Calculated properties

Bi3SbTe6 (Cm) | PBE+D3(BJ) | E_f -0.20 eV per atom
InBGaAl2P5 (R3m) | GGA-PBEsol | E_f -0.24 eV per atom